Calculated properties

a-In–Ga–Zn–O with cation ratio In:Ga:Zn = 5:1:3, O vacancy (charge +1; the missing O was bonded to 2 In and 2 Zn; nearest metals Zn at 2.0 Å, Zn at 2.0 Å, In at 2.5 Å, In at 2.7 Å and Zn at 2.8 Å) by r2SCAN (remark: not checked against measurements; a learned potential made the glass; it may ionize in a larger cell; this form is never the stable one in HSE06) => rms width of the whole ESR spectrum from In, Ga and H hyperfine coupling 24.3 mT, square root of the second central moment of the full EPR spectrum due to In, Ga and H hyperfine interactions without the nucleus contributing most 20.4 mT, PR_spin (fraction of cell, ≈170 atoms) 0.069
amorphous InGaZnO4 of low density (4.75 g/cm³), Zn atom (bonded to 4 O at 1.91 to 2.23 Å), defect-free, quenched sample 4 by r²SCAN with semicore states (remark: such values missed their lab check; a learned potential made the glass) => ⁶⁷Zn C_Q 39.4 MHz
θ-CuAl2(001) slab with Al termination and a C2H5 adsorbate layer, 1.46 nm² cell by rev-vdW-DF2 (remark: not checked against measurements; the surface itself rearranges) => mean formation energy per adsorbate at 4.1 per nm², against CH4(g) and H2(g) 0.83 eV, mean formation energy per adsorbate at 4.8 per nm², against CH4(g) and H2(g) 0.85 eV, mean formation energy per adsorbate at 5.5 per nm², against CH4(g) and H2(g) 0.89 eV, mean formation energy per adsorbate at 6.2 per nm², against CH4(g) and H2(g) 0.98 eV, mean formation energy per adsorbate at 8.2 per nm², against CH4(g) and H2(g) 1.26 eV, mean formation energy per adsorbate at 8.9 per nm², against CH4(g) and H2(g) 1.44 eV
atomic F adsorbed on amorphous SiO2 with 4.1 Si-CH3 per nm², coverage 0.69 per nm² by rev-vdW-DF2//r²SCAN+rVV10 (remark: not checked against measurements; one small patch, and a learned potential made the glass; at best metastable, as a reacted form is lower in r2SCAN+rVV10) => adsorption energy (negative if bound) -1.94 eV, binding energy relative to ½ F2 (negative = more stable than ½ F2) -0.76 eV
rock salt ZnO with Ca on 33.3% of the cation sites, stress-free, one quasi-random Zn32Ca16O48 cell by PBEsol (remark: the same calculation in r2SCAN+rVV10 missed its lab check) => energy relative to the wurtzite-type (B4) structure 64.1 meV per formula unit
Si-terminated fluorite CoSi2(111) / B20 CoSi(001) junction, listed from the bottom up, matched at 5:3 surface cells, strained by up to 2.5%, each crystal's close-packed rows turned from the last one's by 7° by r2SCAN (remark: this method missed its lab check; an idealized interface) => adhesion work W_a of CoSi on underlying CoSi2 2.51 J/m^2
aqueous conversion of [Cu(C7H6N2)(OH)(H2O)4]⁺ (octahedral, doublet, ligand bound by 1 ring N, protonated at ring N) to [Cu(C7H6N2)(OH)(H2O)3]⁺ (square pyramidal, doublet, ligand bound by 1 ring N, protonated at ring N), balanced by liquid water; ligand, in any protonation state: benzimidazole by r²SCAN-D4/SMD//B3LYP-D4 with no outer waters (remark: not checked against measurements) => ΔG° at 25 °C -2.6 kJ/mol
corundum (Al2O3), C_Al, charge 0, spin 1/2, about C3 symmetry, nucleus: Al with 6 O at 1.83 to 1.97 Å, 2.95 Å from the atom with the most spin, mean of 3 alike by r²SCAN on HSE06 geometries => ²⁷Al quadrupolar coupling constant 5.39 MHz, ∫(ρ↑ − ρ↓) dV over the atom's Voronoi cell 0.003 electrons